Computed values

BiSb2Te4 (space group R-3m), (0001) slab
functional: r2SCAN+rVV10
work function: 4.38 eV

Mg5PtV12O36 (space group P-1), (1-10) surface
functional: r²SCAN
surface energy: 0.75 J/m2